Calculated properties

Compound; Space group; System; Functional; Remark; Average electron effective mass [m_0]
Mg2Sn2SbPAs2; P1, triclinic; superlattice with a 2 + 2 repeat; MS-B86bl; -; 0.09
BaSrTi2O6; Pmm2, orthorhombic; superlattice with a 1 + 1 repeat; r2SCAN; -; 0.70
CdZn5Se3S3; R3, rhombohedral; superlattice with a 1 + 1 repeat; TASK; -; 0.21
Ba2AlGaSn2H2; P3m1, trigonal; superlattice with a 2 + 2 repeat; PBEsol; doubtful; 0.08